| Compound | Case | Functional | Shortest distance from the molecule's O to the surface's Mo [Å] | Shortest distance from the molecule's Mo to an inhibitor's N [Å] | Height of the precursor's Mo above the undisturbed layer's top heavy atom [Å] | Net Bader charge of the adsorbed molecule [e] |
|---|---|---|---|---|---|---|
| clean Mo(110) | MoO2Cl2 adsorbed on a full inhibitor layer of 1,2,4-triazole (bound by triazole → C2H3N3*; 2.6 per nm²), 1.54 nm² of surface per supercell | r²SCAN+rVV10 | 2.05 | 2.09 | 0.6 | -0.89 |